Relaxed structures from a DFT study of Sn on Ga's site at the As core of the 90° Shockley partial in GaAs (F-43m)

They can include metastable forms and reference structures, such as a clean host or a free molecule. Learned potentials proposed many of the starting structures, and made any amorphous part.

The defect in the dipole's cell (As288Ga287Sn, charge +1), relaxed in r2SCAN:
576
Lattice="19.6274 -19.6999 0.0151 21.968 19.6999 -0.0305 0 0 16.0337" pbc="T T T"
Ga 22.723 -16 0.01
As 15.681 -13.529 0.01
As 22.621 -13.542 0.007
Ga 18.003 -12.709 0.011
As 10.982 -10.248 0.021
As 17.968 -10.249 0.008
As 24.873 -10.24 0.001
Ga 20.286 -9.434 0.007
As 20.315 -6.975 0.008
As 27.194 -6.996 0.008
Ga 8.597 -6.115 0.017
Ga 15.702 -6.138 0
Ga 22.625 -6.148 0.011
As 36.232 -3.793 -0.009
As 8.504 -3.66 0.016
As 22.758 -3.689 0.001
As 29.567 -3.734 0.023
Ga 3.812 -2.866 0.014
Ga 18.188 -2.866 0
Ga 25.072 -2.854 0.001
As 18.534 -0.423 -0.001
Ga 1.106 0.415 0.021
As 35.447 2.83 0.004
As 21.141 2.873 -0.005
As 14.36 2.995 -0.01
Ga 16.641 3.747 -0.001
Ga 23.47 3.712 -0.007
Ga 37.76 3.714 -0.012
As 30.602 6.111 0.031
As 16.713 6.183 0.006
As 23.582 6.165 -0.003
Ga 19.005 6.99 -0.002
Ga 25.911 6.981 0.002
Ga 32.94 6.964 0
As 12.144 9.39 0.002
As 19.026 9.437 0.003
As 25.948 9.44 -0.002
Ga 14.438 10.196 0.027
Ga 21.323 10.265 -0.006
Ga 28.274 10.264 0.01
As 21.284 12.72 -0.009
As 28.248 12.727 -0.006
Ga 16.706 13.466 -0.003
Ga 23.587 13.545 -0.013
As 23.474 15.999 -0.022
Ga 18.854 16.802 -0.019
Ga 29.483 -6.183 0.071
As 3.446 -0.417 0.077
Ga 7.907 0.392 0.057
Ga 30.587 3.628 0.088
As 14.423 12.639 0.084
Ga 31.879 -3.003 0.224
Ga 13.888 0.613 0.268
As 32.432 -0.617 0.727
Ga 11.644 0.602 1.302
As 34.725 -0.612 1.744
Ga 12.179 -6.049 1.942
As 12.241 -3.568 1.851
Ga 24.322 0.434 1.934
As 10.97 2.925 1.895
Ga 8.701 7 1.945
As 16.983 -16.814 2.012
Ga 19.289 -15.984 2.015
As 19.17 -13.533 2.012
As 26.044 -13.511 1.988
Ga 14.474 -12.741 2.016
Ga 21.476 -12.717 2.009
As 14.467 -10.26 2.009
As 21.437 -10.261 2.007
As 28.304 -10.265 1.991
Ga 30.612 -9.519 2.005
Ga 9.818 -9.385 2.03
Ga 16.801 -9.431 2.014
Ga 23.736 -9.435 2.008
As 30.613 -7.088 2.021
As 16.837 -6.964 2.019
As 23.763 -6.981 2.006
As 9.829 -6.895 2.016
Ga 26.062 -6.17 2.009
Ga 19.171 -6.15 2.013
As 5.025 -3.669 2.026
As 19.303 -3.69 2.016
As 26.164 -3.714 1.998
Ga 35.111 -3.03 2.01
Ga 21.636 -2.853 2.002
Ga 28.463 -2.919 2.021
Ga 14.683 -2.81 1.977
As 28.79 -0.467 1.951
As 21.97 -0.406 1.984
Ga 17.5 0.411 2.03
Ga 39.275 0.434 1.972
As 4.237 2.869 1.999
As 17.717 2.868 2.003
As 24.635 2.878 1.987
Ga 34.159 3.58 2.009
Ga 6.491 3.747 1.96
Ga 20.018 3.699 2.003
Ga 27.005 3.68 1.999
Ga 13.213 3.808 1.97
As 27.088 6.146 2
As 34.102 6.079 1.995
As 13.275 6.227 2.005
As 20.129 6.154 2.002
Ga 15.577 6.978 2.011
Ga 22.435 6.989 2.002
Ga 29.436 6.95 2.041
As 15.585 9.415 2.028
As 22.473 9.446 2.001
As 29.464 9.435 2.014
Ga 17.875 10.238 2.009
Ga 24.788 10.274 2.001
As 17.841 12.686 2.012
As 24.763 12.734 1.995
Ga 20.125 13.525 1.998
Ga 27.082 13.571 2.001
As 20.007 15.978 1.984
Ga 22.288 16.817 1.981
As 21.958 19.273 1.985
Ga 32.896 -6.297 2.12
Ga 7.346 -2.793 2.063
As 15.211 -0.401 2.058
Ga 4.647 0.42 2.065
As 31.709 2.778 2.139
As 32.858 -3.868 2.243
As 7.03 -0.341 2.202
Ga 31.035 0.407 2.455
As 11.756 -0.364 3.632
Ga 11.192 -2.752 3.912
As 38.077 -0.428 3.914
Ga 27.642 0.416 3.903
Ga 35.697 0.421 3.881
Ga 9.858 3.793 3.923
As 9.846 6.226 3.941
As 20.439 -16.824 4.018
Ga 22.732 -15.998 4.02
As 15.677 -13.54 4.015
As 22.617 -13.546 4.013
Ga 18.001 -12.717 4.014
Ga 24.908 -12.727 4.007
As 10.982 -10.259 4.026
As 17.971 -10.259 4.012
As 24.862 -10.279 4.007
Ga 27.154 -9.483 3.997
Ga 13.305 -9.384 4.005
Ga 20.288 -9.441 4.01
As 20.324 -6.983 4.009
As 27.156 -7.047 4.004
As 13.323 -6.897 3.982
Ga 29.461 -6.331 4.01
Ga 22.633 -6.151 4.006
Ga 15.678 -6.107 4.02
Ga 8.675 -6 4.027
As 29.461 -3.916 3.999
As 36.24 -3.767 4.032
As 22.756 -3.696 4.002
As 15.777 -3.642 4.029
As 8.7 -3.493 4.03
Ga 3.786 -2.878 4.019
Ga 25.067 -2.869 3.997
Ga 18.156 -2.846 4.016
As 3.443 -0.423 4.017
As 25.345 -0.417 3.973
Ga 1.127 0.421 3.995
Ga 14.054 0.389 4.046
Ga 20.869 0.424 4.022
As 28.148 2.836 4.024
As 14.288 2.862 3.956
As 21.154 2.874 4.002
As 35.418 2.862 3.996
As 7.573 2.994 3.989
Ga 16.581 3.679 4.001
Ga 23.483 3.708 3.995
Ga 37.757 3.703 3.978
As 16.684 6.135 4.012
As 23.596 6.168 4
Ga 32.942 6.95 4.008
Ga 12.136 7.007 4.002
Ga 18.982 6.959 4.006
Ga 25.925 6.994 4.001
As 12.132 9.437 4.009
As 19.014 9.412 4.007
As 25.97 9.462 4.001
Ga 14.441 10.19 4.038
Ga 21.311 10.251 4.005
Ga 28.302 10.305 4.01
As 21.278 12.706 4
As 28.308 12.787 3.999
Ga 16.695 13.484 4.019
Ga 23.578 13.534 3.996
As 23.457 15.987 3.987
Ga 18.856 16.821 3.98
As 18.523 -0.405 4.074
Ga 30.569 3.619 4.133
As 30.597 6.103 4.073
As 14.428 12.621 4.079
Ga 31.669 -3.037 4.243
Ga 8.069 0.604 4.287
As 31.155 -0.634 4.77
Ga 10.308 0.593 5.325
As 28.851 -0.615 5.76
As 34.779 -0.477 5.927
Ga 39.252 0.422 5.928
As 10.941 2.917 5.904
As 16.96 -16.823 6.016
Ga 19.274 -15.996 6.02
As 19.16 -13.541 6.021
As 26.042 -13.509 6.024
Ga 14.51 -12.698 6.018
Ga 21.468 -12.726 6.019
As 21.428 -10.269 6.017
As 28.307 -10.267 5.998
As 14.485 -10.232 6.005
Ga 30.606 -9.494 6.025
Ga 9.819 -9.39 6.03
Ga 16.816 -9.422 6.014
Ga 23.727 -9.446 6.007
As 30.611 -7.06 6.023
As 16.851 -6.963 6.008
As 23.749 -6.995 6.01
As 9.829 -6.9 6.028
Ga 26.048 -6.199 6.001
Ga 12.175 -6.051 6.007
Ga 19.181 -6.15 6.009
As 26.123 -3.754 6.008
As 5 -3.7 6.014
As 19.313 -3.695 6.007
As 12.229 -3.565 6.004
Ga 28.418 -3.015 5.974
Ga 21.645 -2.859 6.005
Ga 35.084 -2.939 6.017
Ga 7.307 -2.813 6.013
As 21.985 -0.414 6.016
Ga 24.3 0.445 5.995
As 4.233 2.874 6.013
As 17.696 2.864 6.011
As 24.619 2.888 6.007
Ga 6.498 3.749 6.018
Ga 13.232 3.701 5.968
Ga 20.012 3.688 6.004
Ga 26.972 3.708 5.999
Ga 34.237 3.696 6.038
As 20.124 6.147 6.009
As 13.261 6.151 5.986
As 27.077 6.166 6.013
As 34.156 6.157 6.011
Ga 8.707 6.991 5.961
Ga 15.557 6.952 6.016
Ga 22.434 6.977 6.004
Ga 29.421 6.978 6.049
As 15.578 9.396 6.036
As 22.47 9.435 6.007
As 29.458 9.453 6.022
Ga 17.873 10.218 6.011
Ga 24.785 10.259 6.005
As 17.848 12.665 6.006
As 24.754 12.717 6
Ga 20.125 13.531 6.001
Ga 27.069 13.547 5.997
As 20.008 15.988 5.989
Ga 22.291 16.827 5.99
As 21.975 19.286 5.965
Ga 32.905 -6.286 6.088
Ga 14.639 -2.782 6.056
As 6.749 -0.404 6.093
Ga 4.469 0.411 6.055
Ga 17.323 0.419 6.071
As 32.87 -3.854 6.17
As 14.932 -0.333 6.197
As 31.91 2.829 6.152
Ga 32.554 0.451 6.455
As 10.198 -0.39 7.635
Ga 10.815 -2.776 7.912
As 25.502 -0.414 7.936
Ga 27.891 0.434 7.888
Ga 35.933 0.396 7.882
Ga 9.872 3.76 7.923
As 20.43 -16.826 8.026
Ga 22.723 -16 8.026
As 15.68 -13.529 8.027
As 22.621 -13.542 8.023
Ga 18.002 -12.709 8.027
Ga 24.903 -12.687 8.014
As 10.982 -10.249 8.038
As 17.968 -10.249 8.024
As 24.873 -10.241 8.013
Ga 13.315 -9.413 8.014
Ga 20.285 -9.435 8.02
Ga 27.175 -9.448 7.996
As 20.314 -6.975 8.019
As 27.194 -6.996 8.006
As 13.355 -6.941 7.99
Ga 29.482 -6.182 7.981
Ga 8.597 -6.115 8.034
Ga 15.702 -6.138 8.016
Ga 22.624 -6.149 8.008
As 36.231 -3.793 8.003
As 8.504 -3.66 8.033
As 15.831 -3.683 8.011
As 22.756 -3.689 8.014
As 29.566 -3.732 8.016
Ga 3.812 -2.866 8.031
Ga 18.188 -2.866 8.016
Ga 25.07 -2.853 7.998
As 18.534 -0.423 8.017
As 38.227 -0.435 7.965
Ga 1.106 0.415 8.038
Ga 20.851 0.425 7.999
As 35.447 2.83 8.02
As 7.628 2.874 7.998
As 21.141 2.873 8.012
As 28.184 2.868 7.98
As 14.36 2.996 8.006
Ga 16.642 3.747 8.016
Ga 23.47 3.712 8.01
Ga 37.76 3.714 8.004
As 30.602 6.111 8.047
As 9.841 6.196 7.958
As 16.712 6.183 8.021
As 23.582 6.165 8.014
Ga 12.142 6.957 7.986
Ga 19.005 6.99 8.015
Ga 25.911 6.98 8.019
Ga 32.94 6.964 8.016
As 12.143 9.391 7.988
As 19.026 9.437 8.019
As 25.948 9.44 8.015
Ga 14.438 10.196 8.041
Ga 21.323 10.265 8.011
Ga 28.274 10.264 8.027
As 21.284 12.72 8.007
As 28.248 12.727 8.011
Ga 16.706 13.467 8.002
Ga 23.587 13.545 8.005
As 23.474 15.999 7.995
Ga 18.854 16.802 7.996
As 3.446 -0.416 8.094
Ga 7.907 0.392 8.074
Ga 30.587 3.628 8.1
As 14.423 12.639 8.071
Ga 31.878 -3.004 8.224
Ga 13.888 0.613 8.285
As 32.432 -0.619 8.739
Ga 11.644 0.602 9.318
As 34.724 -0.611 9.759
As 30.68 -7.133 9.899
As 12.241 -3.568 9.868
Ga 24.322 0.433 9.947
As 10.97 2.926 9.91
As 16.982 -16.815 10.028
Ga 19.288 -15.985 10.032
As 19.169 -13.533 10.028
As 26.042 -13.513 10.003
Ga 14.474 -12.741 10.033
Ga 21.474 -12.719 10.025
As 14.467 -10.26 10.026
As 21.434 -10.262 10.022
As 28.3 -10.27 9.997
Ga 30.62 -9.575 10.008
Ga 9.818 -9.385 10.046
Ga 16.801 -9.431 10.031
Ga 23.733 -9.44 10.017
As 16.838 -6.964 10.035
As 23.745 -6.984 10.014
As 9.83 -6.895 10.033
Ga 26.032 -6.156 9.971
Ga 19.172 -6.15 10.027
Ga 12.179 -6.049 9.959
As 5.025 -3.67 10.043
As 19.303 -3.69 10.032
As 26.152 -3.706 10.01
Ga 35.116 -3.028 10.023
Ga 21.636 -2.853 10.016
Ga 28.441 -2.894 9.98
Ga 14.683 -2.81 9.995
As 28.785 -0.45 9.959
As 21.97 -0.406 10
Ga 17.5 0.411 10.047
Ga 39.274 0.434 9.987
As 4.236 2.868 10.015
As 17.717 2.868 10.02
As 24.636 2.877 10.003
Ga 34.16 3.581 10.025
Ga 6.491 3.744 9.976
Ga 20.018 3.699 10.02
Ga 27.006 3.677 10.013
Ga 13.213 3.81 9.985
As 27.088 6.144 10.017
As 34.102 6.079 10.011
As 13.273 6.23 10.016
As 20.129 6.154 10.019
Ga 8.701 6.991 9.959
Ga 15.577 6.976 10.026
Ga 22.435 6.989 10.019
As 15.586 9.414 10.041
As 22.473 9.446 10.018
As 29.464 9.435 10.031
Ga 17.877 10.239 10.025
Ga 24.788 10.274 10.018
As 17.837 12.687 10.023
As 24.763 12.733 10.012
Ga 20.123 13.525 10.013
Ga 27.081 13.57 10.018
As 20.006 15.978 10
Ga 22.287 16.817 9.997
As 21.957 19.272 10.001
Ga 32.949 -6.289 10.123
Ga 7.346 -2.794 10.08
As 15.211 -0.401 10.076
Ga 4.647 0.419 10.081
Ga 29.437 6.949 10.058
As 32.858 -3.864 10.25
As 7.03 -0.341 10.219
As 31.709 2.78 10.154
Ga 31.037 0.409 10.463
As 11.756 -0.364 11.648
Ga 11.192 -2.752 11.929
As 38.077 -0.428 11.93
Ga 27.64 0.418 11.922
Ga 35.698 0.422 11.898
Ga 9.858 3.79 11.939
As 20.437 -16.827 12.034
Ga 22.729 -16.003 12.037
As 22.611 -13.552 12.03
As 15.677 -13.54 12.032
Ga 18.001 -12.717 12.031
Ga 24.902 -12.742 12.023
As 10.983 -10.259 12.043
As 17.971 -10.259 12.029
As 24.845 -10.293 12.024
Ga 27.145 -9.541 12.014
Ga 13.306 -9.385 12.022
Ga 20.288 -9.441 12.027
As 27.012 -7.092 12.02
As 20.322 -6.983 12.026
As 13.324 -6.897 11.999
Sn 29.468 -6.346 12.027
Ga 15.68 -6.107 12.037
Ga 22.629 -6.148 12.023
Ga 8.675 -6 12.044
As 29.457 -3.785 12.016
As 36.238 -3.766 12.049
As 22.754 -3.694 12.019
As 15.778 -3.642 12.046
As 8.7 -3.493 12.047
Ga 3.786 -2.879 12.035
Ga 25.061 -2.863 12.014
Ga 18.158 -2.847 12.033
As 3.442 -0.424 12.034
As 25.344 -0.415 11.99
Ga 1.126 0.419 12.011
Ga 20.869 0.424 12.039
As 28.148 2.837 12.041
As 14.286 2.865 11.972
As 21.154 2.874 12.019
As 35.417 2.862 12.013
As 7.573 2.993 12.005
Ga 16.58 3.679 12.018
Ga 23.484 3.707 12.012
Ga 37.757 3.703 11.995
As 16.683 6.135 12.028
As 9.846 6.225 11.957
As 23.596 6.167 12.017
Ga 32.942 6.95 12.025
Ga 12.139 6.996 12.019
Ga 18.982 6.959 12.022
Ga 25.926 6.992 12.018
As 12.139 9.431 12.026
As 19.014 9.412 12.024
As 25.971 9.46 12.017
Ga 21.311 10.251 12.022
Ga 28.302 10.304 12.027
As 21.275 12.706 12.017
As 28.308 12.787 12.016
Ga 16.704 13.485 12.036
Ga 23.576 13.533 12.013
As 23.456 15.986 12.003
Ga 18.856 16.821 11.997
As 18.523 -0.405 12.091
Ga 14.054 0.391 12.063
Ga 30.57 3.619 12.15
As 30.597 6.103 12.09
Ga 14.451 10.183 12.055
As 14.436 12.615 12.096
Ga 31.713 -3.008 12.261
Ga 8.069 0.603 12.304
As 31.163 -0.617 12.788
Ga 10.308 0.593 13.343
As 28.855 -0.598 13.786
As 34.781 -0.475 13.945
Ga 39.252 0.422 13.945
As 10.941 2.917 13.922
As 16.96 -16.823 14.033
Ga 19.273 -15.997 14.037
As 19.159 -13.542 14.039
As 26.04 -13.511 14.042
Ga 14.511 -12.698 14.036
Ga 21.467 -12.727 14.037
As 21.426 -10.27 14.035
As 28.302 -10.272 14.026
As 14.486 -10.232 14.022
Ga 9.819 -9.39 14.047
Ga 16.816 -9.422 14.032
Ga 23.725 -9.45 14.032
As 16.853 -6.963 14.026
As 23.732 -6.996 14.035
As 9.829 -6.9 14.045
Ga 12.175 -6.051 14.023
Ga 19.183 -6.15 14.03
As 5 -3.7 14.031
As 19.314 -3.695 14.025
As 26.118 -3.745 14.028
As 12.229 -3.565 14.021
Ga 28.405 -2.989 14.046
Ga 21.646 -2.859 14.027
Ga 35.09 -2.937 14.038
Ga 7.307 -2.813 14.03
As 21.986 -0.414 14.034
Ga 24.3 0.445 14.015
As 4.232 2.873 14.03
As 17.696 2.864 14.028
As 24.619 2.887 14.025
Ga 6.497 3.746 14.035
Ga 13.232 3.702 13.986
Ga 20.012 3.688 14.02
Ga 26.973 3.706 14.019
As 20.124 6.147 14.025
As 13.26 6.154 14.008
As 27.077 6.164 14.03
As 34.156 6.158 14.028
Ga 8.707 6.981 13.981
Ga 15.557 6.95 14.034
Ga 22.434 6.977 14.021
As 22.47 9.435 14.023
As 29.458 9.453 14.039
Ga 17.874 10.219 14.029
Ga 24.785 10.259 14.021
As 17.845 12.666 14.029
As 24.753 12.717 14.016
Ga 20.123 13.53 14.019
Ga 27.069 13.547 14.014
As 20.007 15.988 14.006
Ga 22.29 16.826 14.006
As 21.975 19.285 13.982
Ga 30.615 -9.551 14.056
Ga 32.958 -6.277 14.12
Ga 26.02 -6.185 14.072
Ga 14.639 -2.781 14.072
As 6.749 -0.404 14.11
Ga 4.469 0.41 14.071
Ga 17.323 0.419 14.087
Ga 34.239 3.698 14.056
Ga 29.421 6.978 14.066
As 15.58 9.395 14.057
As 30.673 -7.109 14.178
As 32.872 -3.85 14.197
As 14.932 -0.332 14.213
As 31.91 2.833 14.171
Ga 32.561 0.458 14.483
As 10.198 -0.39 15.652
Ga 10.815 -2.777 15.928
Ga 27.891 0.435 15.926
Ga 35.935 0.396 15.902
Ga 9.872 3.76 15.942
As 20.43 -16.826 16.044
Ga 24.903 -12.687 16.034
Ga 13.315 -9.413 16.031
Ga 27.175 -9.448 16.03
As 13.355 -6.941 16.006
As 15.831 -3.683 16.027
As 25.503 -0.415 15.956
As 38.228 -0.434 15.983
Ga 20.851 0.425 16.017
As 7.628 2.874 16.016
As 28.184 2.869 16.001
As 9.841 6.196 15.98
Ga 12.142 6.956 16.014
